Calculated properties

PBE0-D3(BJ)//ωB97X-D3(BJ) predicts that the gas-phase dissociative electron attachment e⁻ + Sn(O)H → SnO + H⁻ (remark: not checked against measurements) has a thermodynamic threshold energy at 0 K of 0.30 eV.
scalar-relativistic r²SCAN gives an isolated pair of neutral Be and Rb atoms (lowest electronic state found, spin-unrestricted) a number of excess majority-spin electrons at a distance of 0.8 Å of 3, a number of excess majority-spin electrons at a distance of 0.9 Å of 1, a number of excess majority-spin electrons at a distance of 1 Å of 1, a number of excess majority-spin electrons at a distance of 1.1 Å of 3, a number of excess majority-spin electrons at a distance of 1.2 Å of 3 and a number of excess majority-spin electrons at a distance of 1.3 Å of 3.
ωB97M-V without VV10//ωB97X-D3(BJ) gives gaseous NiF(OH) (name: fluoro(hydroxo)nickel) a dipole moment of 2.30 D.
B2GP-PLYP-D3(BJ)//ωB97X-D3(BJ) predicts that dissociative electron capture by gaseous Sc(SH)₂ to form the Sc(SH)⁻ anion and neutral SH (remark: not checked against measurements) has a thermodynamic threshold energy at 0 K of 2.81 eV.
ωB97M-V//PBE0-D3(BJ) predicts that the gas-phase reaction ZnH(NHtBu) → ZnH + NHtBu (remark: not checked against measurements) has an enthalpy of bond dissociation at 298 K of 329.5 kJ/mol, a reaction free energy at 298 K and 1 bar of 283 kJ/mol, a reaction free energy at 500 K and 1 bar of 250 kJ/mol and a reaction free energy at 700 K and 1 bar of 217 kJ/mol.
HSE06 predicts that wurtzite AlN co-doped with Ca (8.33% of cation sites) and Zr (8.33% of cation sites) (fully relaxed, single Al₄₀Ca₄Zr₄N₄₈ SQS, single domain) (remark: the same calculation in r2SCAN+rVV10 missed its lab check) has a piezoelectric coefficient d33 of 9.2 pm/V, a piezoelectric coefficient d31 of -3.7 pm/V, a piezoelectric coefficient d15 of -3.5 pm/V and a d33,f of a substrate-clamped film along the c axis of 6.13 pm/V.
PBE0-D3(BJ) on r²SCAN+rVV10 geometries gives one triplet O2 molecule in organosilica glass (SiCOH) with Si:CH3 = 3:1 (model composition Si₃₀C₁₀O₅₅H₃₀) (bottleneck geometry for a single cell: centre to nearest atom of the empty glass 1.77 Å, shortest guest–glass separation O···H 2.37 Å) (remark: not checked against measurements; the glass is a bond-switching model; the search can miss sites where the gas takes an electron or reacts) an overall permeation barrier along the optimal minimum-energy path (MEP) through the glass, referenced to the isolated gas species of 0.34 eV and a migration barrier from the lowest-energy site to the highest saddle point on the most favorable path through the glass of 0.51 eV.
HSE06 on r²SCAN geometries gives an O atom (neighbours Zn at 1.86 Å (which has 4 O), Zn at 1.95 Å (4 O), In at 2.19 Å (6 O); 2.4 Å from the defect) at interstitial H (charge 0; as H on metal; nearest metals Zn at 1.7 Å, In at 2.1 Å, Zn at 3.0 Å, Zn at 3.3 Å and In at 3.4 Å) in amorphous In-Zn oxide (In:Zn = 2:1) (remark: a learned potential made the glass; the structure isn't a minimum in HSE06; this form is never the stable one in HSE06) an isotropic hyperfine interaction constant of the ¹⁷O nucleus of -38.0 MHz, a smallest-magnitude principal component of the oxygen-17 hyperfine interaction of -9.0 MHz, an oxygen-17 principal hyperfine parameter A of intermediate magnitude of -10.0 MHz and a ¹⁷O hyperfine principal value (largest in magnitude) of -95.0 MHz.
r²SCAN+rVV10 gives a surface Mo atom (bonded to H and 10 Mo; level with the adsorbate-free surface's top heavy atom; one of 6 alike) beside the adsorbed product of the step SiH2* → SiH* + H* (earlier: SiH4 dissociates at its bond to H, then the fragment gives H to the face) on pristine molybdenum (110) substrate (surface coverage 0.89 nm⁻²) (remark: the product may have lower forms) a molybdenum–hydrogen bond length of 2.02 angstrom, a minimum Mo–Mo bond length of 2.66 angstrom and a length of the longest molybdenum–molybdenum bond of 3.15 angstrom.
r²SCAN+rVV10 gives a gain peak (mostly the N-H stretch of NH bonded to C and two Cu) in the infrared difference spectrum (after less before, reacting groups only, field normal to the surface, 20 cm-1 line width) of the step aniline → NHPh* + H* (aniline dissociates at a bond to H) on pristine Cu(111) slab (in-plane cell area of 0.9 nm²) (remark: such values missed their lab check in r2SCAN+rVV10; the product may have lower forms) a vibrational frequency in the harmonic approximation of 3454 cm-1.
r²SCAN+rVV10//PBE0-D3(BJ) gives the gas-phase reaction Si(CH3)3(OH) → Si(CH2)(CH3)2 + H2O (remark: the same calculation in ωB97M-V missed its lab check on main-group barriers; the saddle lies below the separated products) an enthalpy barrier at 298 K for one step of 295.8 kJ/mol.
ωB97M-V//ωB97X-D3(BJ) gives dissociative electron capture by GeF(NH₂) in the gas phase giving GeF + NH₂⁻ (remark: not checked against measurements) a thermodynamic threshold energy at 0 K of 3.19 eV.
B2GP-PLYP-D3(BJ)//ωB97X-D3(BJ) gives the gas-phase dissociative electron attachment e⁻ + EtC≡CEt → CH3CH2CCCH2CH2 + H⁻ (parent molecule: 3-hexyne) (remark: not checked against measurements) a thermodynamic threshold energy at 0 K of 3.73 eV.
r²SCAN predicts that an O atom (bonded to 2 Ga and 1 Zn; 2.19 Å from the defect) at interstitial H (charge -1; as a hydroxyl; nearest metals Ga at 2.4 Å, Ga at 2.5 Å, Zn at 2.8 Å, Ga at 2.9 Å and Ga at 3.1 Å) in amorphous form of InGaZnO₄ (remark: not checked against measurements; a learned potential made the glass; metals trap two of the electrons, and in HSE06 such forms are almost never as stable as charge +1; without the cell's charged background, about 0.2 eV higher per unit of positive charge; with the core hole its sign may differ) has an O 1s binding energy shift in the initial-state approximation, relative to the O mean in the pristine film of 0.32 eV and an initial-state O 1s core-level binding energy shift relative to the same atom in the defect-free structure of 0.20 eV.
transition-state theory on r²SCAN-D4//PBE0-D3(BJ) predicts that the gas-phase reaction SbH2Ph → SbH + C6H6 (remark: not checked against measurements; the products need a change of spin) has a log10(k∞/s⁻¹) at 200 °C of -1.9, a log10(k∞/s⁻¹) at 300 °C of 0.7 and a log10(k∞/s⁻¹) at 400 °C of 2.5.
r²SCAN+rVV10 predicts that Hf₀.₅Zr₀.₅O₂:Ce (Pca2₁, Ce on 12.5% of cation sites) (single-domain (111) epitaxial film at 0% in-plane biaxial strain, single Hf₁₄Zr₁₄Ce₄O₆₄ SQS, 1 ∥ long axis, 3 ∥ polarization defined relative to the fluorite phase) (remark: not checked against measurements) has a clamped-film piezoelectric coefficient d33,f along the film normal of -2.51 pm/V.
LAK on r²SCAN geometries predicts that an O atom (bonded to 3 In and 1 Zn at 2.06 to 2.22 Å) in amorphous multicomponent oxide with In, Ga and Zn cations in a mole ratio of 10:1:1 (defect-free quenched configuration #4) (remark: such values missed their lab check; a learned potential made the glass) has an electric quadrupole coupling constant C_Q of the O-17 nucleus of -2.23 MHz.
r²SCAN+rVV10 with PBEsol's Born charges and ε∞ predicts that anatase TiO₂ with 1 Ti replaced by Sn in a supercell of 8 formula units (film orientation: (001), biaxial strain: -2%, space group: P-42m, axes: ideal anatase cell with a ≤ b, single domain, fixed strain, 0 K) (remark: this method missed its lab check; its symmetry isn't settled) has a ⟨ε_s⟩ of 31.7, a static ε_r perpendicular to the film surface of 23.0, a total (electronic + ionic) dielectric constant along a of 36.0, a b-axis static dielectric constant of 36.0 and a static dielectric constant along c of 23.0.
optB88-vdW//r²SCAN+rVV10 predicts that the reaction [CHO2]* + HfCl4 → Cl* + [CHO2]HfCl3* at a full inhibitor layer of HCOOH (bound by HCOOH → CHO2* + ½ H2; 7.6 per nm²) on clean (0001) surface of ruthenium (A = 1.57 nm² per cell) (remark: not checked against measurements; the top may be a constrained point on the way into the layer) has an E_TS relative to the separated reactants of -0.47 eV.
rev-vdW-DF2//r²SCAN+rVV10 predicts that the reaction Mo(PhEt)2 → C16H19Mo* + H* (by C-H scission; Mo(PhEt)2 = bis(ethylbenzene)molybdenum) at a full inhibitor layer of (dimethylamino)trimethylsilane (bound by SiMe3(NMe2) → SiC5H14N* + ½ H2; 2.0 per nm²) on bare W(110) (1.48 nm² cell) (remark: not checked against measurements; a structure isn't fully relaxed; an unconfirmed saddle; other bonds change too; the inhibitors move aside, over an unknown barrier) has an E_TS relative to the separated reactants of 1.03 eV and a change in transition-state energy on inhibition, inhibited minus uninhibited, most favourable site on each surface of 4.28 eV.
r²SCAN with spin–orbit coupling + Boltzmann transport with a constant mean free path predicts that monoclinic strontium arsenide SrAs₃ in C2/m, No. 12 (DFT structure at the r2SCAN level, a axis longest and c shortest) (remark: the same calculation in r2SCAN missed its lab check; without dispersion, so weakly bound layers or chains may lie too far apart; its Fermi surface is small, so slight doping could change this greatly; the mean Hall coefficient's sign depends on the scattering that is assumed; so anisotropic that a polycrystal's value can lie far from the mean) has an ordinary R_H at 295 K (low-field limit, directional average, negative if electron-like) of -11.1 ×10⁻¹⁰ m³/C.
HSE06 gives a Ge vacancy near the interface of SiO2 on relaxed Si0.75Ge0.25(001) (7.9 Å into the Si0.75Ge0.25 from interface 1, at a site bonded to 1 Ge + 3 Si) (remark: one site in one model) a net spin polarization N↑ − N↓ in charge state -1 of 1 μB, a shortest Si···Si separation across the vacancy, charge state -1 of 2.84 angstrom and a maximum Hirshfeld spin moment on a single atom (Si), charge state -1 of 0.45 μB.
HSE06 gives an O vacancy with added 2 H near the interface of HfO2 on Si(001) (0.3 Å into the amorphous HfO2 from interface 1, the upper (001) face of Si against HfO2) (remark: one site in one model; the passivant doesn't stay bonded at the defect; its depth differs with its charge) a net spin polarization N↑ − N↓ in charge state +2 of 0.00 μB.
PBEsol on HSE06 geometries gives the point defect V_La in hexagonal La₂O₃ in P-3m1, No. 164 (charge -2, spin 1/2, about Cs symmetry, nucleus: La with 8 O at 2.34 to 2.88 Å, 2.75 Å from the atom with the most spin) (remark: this charge is never the stable one; the state is in doubt) a spin density integrated over the atom's Voronoi cell of -0.006 electrons.
r²SCAN predicts that Gd-doped m-ZrO₂ (P21/c), 12.5 cat% Gd, with 3.12% compensating O vacancies (epitaxial constraint: polar phase (001), biaxial strain -2%, orientation of lowest energy for this phase, 1 SQS, Zr₂₈Gd₄O₆₂) (remark: not checked against measurements) has a tr(ε^S)/3 (static, relative) of 19.2, a static κ normal to the film at fixed strain, long axis out-of-plane, 2-fold axis in-plane of 16.9, a one third of the trace of the optical dielectric tensor of 4.74, a lowest principal low-frequency permittivity at constant strain, electronic plus ionic of 16.7, a second-largest principal static permittivity at constant strain of 19.9 and a highest principal static relative permittivity at constant strain of 20.9.
scalar-relativistic CCSD(T) predicts that the isolated neutral Al–Au diatomic system (lowest-energy state found, with respect to the isolated atoms) (remark: not checked against measurements) has an interaction energy ΔE_int at 1.2 Å of 49.47 eV, an interaction energy ΔE_int at 1.3 Å of 30.77 eV, an interaction energy ΔE_int at 1.4 Å of 18.74 eV, an interaction energy ΔE_int at 1.5 Å of 10.89 eV, an interaction energy ΔE_int at 1.6 Å of 5.703 eV and an interaction energy ΔE_int at 1.8 Å of -0.008 eV.
transition-state theory on HSE06-D3(BJ)//r²SCAN+rVV10 (no better than guessing on published processes) gives the initial uptake of SiH2Cl2 with no inhibitor on H-terminated Ge(100)-(2×1) (one H per dimer atom) vs. a-Al₂O₃ (7.2 OH/nm²) (at 10 Pa precursor) (remark: r2SCAN+rVV10 missed its lab check on sticking probabilities; first steps on ideal surfaces, not a film's selectivity; one patch of a glass that a learned potential made; the limits are for a further step that takes 1 s or no time; the slab has a lower form; this approach missed its lab check on selectivity; uptake on Al2O3 may be too high) a decadic logarithm of the rate of uptake on H-terminated Ge normalised to that on Al₂O₃ (lower bound, 400 °C) of -13.1, a decadic logarithm of the rate of uptake on H-terminated Ge normalised to that on Al₂O₃ (lower bound, 500 °C) of -11.7, a decadic logarithm of the rate of uptake on H-terminated Ge normalised to that on Al₂O₃ (lower bound, 600 °C) of -10.6, an upper limit of the log10 uptake rate ratio, H-terminated Ge vs. Al₂O₃, at 400 °C of -10.9, an upper limit of the log10 uptake rate ratio, H-terminated Ge vs. Al₂O₃, at 500 °C of -9.8 and an upper limit of the log10 uptake rate ratio, H-terminated Ge vs. Al₂O₃, at 600 °C of -8.9.
B2GP-PLYP-D3(BJ)//ωB97X-D3(BJ) gives the gas-phase dissociative electron attachment e⁻ + WOF4(NHMe2) → WF4(NHMe2) + O⁻ (remark: not checked against measurements) a thermodynamic threshold energy at 0 K of 6.10 eV.
scalar-relativistic r²SCAN gives the isolated neutral He–Lu diatomic system (different orbitals for different spins, lowest state found) a number of excess majority-spin electrons at a distance of 3.25 Å of 1.
rev-vdW-DF2//r²SCAN+rVV10 gives the reaction O-H* + MoCl5 → O-MoCl4* + HCl at a full inhibitor layer of pyrrole (bound by pyrrole + OH* → C4H4N* + H2O; 2.7 per nm²), less one molecule per cell, on amorphous Al₂O₃ with 7.2 OH/nm² (A = 1.11 nm² per cell) (remark: not checked against measurements; one patch of a glass that a learned potential made; the slab has a lower form) a reaction energy to the adsorbed products, relative to the separated reactants of -1.26 eV.
r²SCAN gives an In atom (bonded to 5 O at 2.00 to 2.25 Å) in amorphous In-Zn oxide (In:Zn = 1:3) (defect-free, quenched sample 2) (remark: such values missed their lab check, which had only other elements; a learned potential made the glass) a ¹¹⁵In quadrupole coupling C_Q (eQV_zz/h) of -314 MHz and a quadrupole asymmetry parameter η of 0.32.
rev-vdW-DF2 predicts that an adlayer of Me-amd on Ru/Si-terminated CsCl-type RuSi(110) (1.7 nm² cell, Me-amd: N,N'-dimethylacetamidinate) (remark: a forced packing, past saturation) has a work function Φ at 4.1 nm⁻² of 2.25 eV, a mean Bader charge per adsorbate at 4.1 per nm² of -0.70 e, a work function Φ at 4.7 nm⁻² of 2.21 eV and a mean Bader charge per adsorbate at 4.7 per nm² of -0.72 e.